[vdW-DF-cx] rhombohedral As₃Ga₂In₂Sb [R3m], neutral arsenic-on-indium antisite (next to 3 As and 1 Sb), supercell of 32 atoms (remark: doubtful): computed gap between filled and empty levels = 0.138 eV
[PBE] orthorhombic PtSiZr [Pnma]: computed gap between filled and empty levels = 0.000 eV
[HSE06] monoclinic BrCdS₂Sb [C2/m], selenium incorporated on the bromine sublattice, 25% Se-doped: computed gap between filled and empty levels = 1.205 eV, net spin moment of the cell = 1 μB, largest spin moment on one atom = 0.536 μB
[r²SCAN] hunchunite (Au₂Pb), aluminum incorporated on the lead sublattice, site fraction 1/8: computed gap between filled and empty levels = 0.000 eV
[PBEsol] tetragonal As₆GaIn₅ [P4̄m2], tin incorporated on the gallium sublattice, site fraction 1/4: computed gap between filled and empty levels = 0.000 eV
[PBE] rhombohedral GeN₂Zn [R3m], silver incorporated on the zinc sublattice, site fraction 1/7: computed gap between filled and empty levels = 0.000 eV
[PBE] monoclinic Al₃In₂Sb₅ [Cm], neutral vacant antimony site (site 3 of 5), supercell of 30 atoms: computed gap between filled and empty levels = 0.000 eV
[PBE] KAuCl4 [P21/c], neutral Cl vacancy (site 2 of 4), 24-atom cell (remark: doubtful): computed gap between filled and empty levels = 0.645 eV
[HSE06] rhombohedral BrClN₂Ti₂ [R3m], neutral vacant titanium site (site 2 of 2), supercell of 24 atoms: computed gap between filled and empty levels = 0.342 eV, net spin moment of the cell = 4 μB, largest spin moment on one atom = 0.537 μB
[PBEsol] trigonal AlGaNP [P3m1], sulfur incorporated on the phosphorus sublattice, site fraction 1/9: computed gap between filled and empty levels = 0.000 eV
[PBE+D3(BJ)] monoclinic Bi₂SeTe₂ [P2/m], iodine incorporated on the tellurium sublattice (site 2 of 3), 25% I-doped: computed gap between filled and empty levels = 0.000 eV
[HSE06@PBE] α-CdSO4 [Pmn21], neutral S-on-Cd antisite, 24-atom cell: computed gap between filled and empty levels = 2.002 eV, net spin moment of the cell = 2 μB, largest spin moment on one atom = 0.875 μB
[r²SCAN] La2O3 [P6/mmm], N substituting for O, under +2% of biaxial strain in the (0001) plane, 1 in 18: computed gap between filled and empty levels = 1.140 eV
[PBE] trigonal Cd₃S₂Te [P3m1], (0001) biaxial strain ε∥ = -3%, ordered-cell indexing: computed gap between filled and empty levels = 0.000 eV
[HSE03] β-InSe, lead incorporated on the indium sublattice, site fraction 1/16 (remark: doubtful: the step to a band edge, which was taken from another method's bands, may not hold here): computed gap between filled and empty levels = 0.000 eV
[PBE+D3] triclinic AlBi₂Ga [P1], antimony incorporated on the bismuth sublattice (site 6 of 6), site fraction 1/12: computed gap between filled and empty levels = 0.000 eV
[r2SCAN+D3(BJ)] trigonal Hf₄Se₁₀Zr [P3̄m1], antimony incorporated on the selenium sublattice (site 3 of 5), 3.33% Sb-doped: computed gap between filled and empty levels = 0.000 eV
[PBEsol] monoclinic Al₅GaSb₆ [Cm], neutral vacant antimony site (site 6 of 6), supercell of 36 atoms: computed gap between filled and empty levels = 0.000 eV
[r2SCAN+rVV10] rhombohedral Sb₂Se₂SnTe₂ [R3m], lead incorporated on the antimony sublattice (3-fold site), 25% Pb-doped: computed gap between filled and empty levels = 0.000 eV
[HSE03] SnGe3 [Pmn21], neutral Sn interstitial, 32-atom cell: computed gap between filled and empty levels = 0.000 eV
[PBE] monoclinic AlAs₅Ga₅P [Pm], neutral vacant arsenic site (site 5 of 5), supercell of 24 atoms: computed gap between filled and empty levels = 0.000 eV
[PBE+D3(BJ)] rhombohedral AsGaInSb [R3m]: computed gap between filled and empty levels = 0.000 eV
[HSEsol] cubic Al₃InN₄ [Pm3̄m], carbon incorporated on the nitrogen sublattice (next to 6 Al), 12.5% C-doped: computed gap between filled and empty levels = 0.000 eV
[HSE03] rhombohedral MgO₂Zn [R3m], manganese incorporated on the zinc sublattice, site fraction 1/7: computed gap between filled and empty levels = 2.129 eV, net spin moment of the cell = 5 μB, largest spin moment on one atom = 4.477 μB
[HSE06] rhombohedral MgO₆Zn₅ [R3], manganese incorporated on the zinc sublattice (site 2 of 3), site fraction 1/10: computed gap between filled and empty levels = 1.951 eV, net spin moment of the cell = 5 μB, largest spin moment on one atom = 4.498 μB
[GFN1-xTB (tight binding)] monoclinic Mo₄SSe₇ [Pm], neutral molybdenum self-interstitial, supercell of 24 atoms: computed gap between filled and empty levels = 0.000 eV
[LDA] 1T-HfSe₂ [P3̄m1]: computed gap between filled and empty levels = 0.159 eV
[PBE+D3(BJ)] 2H-MoSe₂, bismuth incorporated on the molybdenum sublattice, (0001)-oriented, in-plane biaxial strain of +3%, 1 of 8 sites doped: computed gap between filled and empty levels = 0.000 eV
[PW91] monoclinic GeSi₅Sn₂ [Cm], neutral vacant silicon site (site 3 of 3), supercell of 32 atoms: computed gap between filled and empty levels = 0.000 eV
[GFN1-xTB (tight binding)] trigonal GeSi [P3m1], neutral vacant silicon site (next to 4 Si), supercell of 32 atoms: computed gap between filled and empty levels = 0.000 eV
[revTPSS] wurtzite InSb: computed gap between filled and empty levels = 0.000 eV
[PBE] Ge5Si [Cm], under +1.5% of biaxial strain in the (11-20) plane ({110} on the underlying cubic axes): computed gap between filled and empty levels = 0.000 eV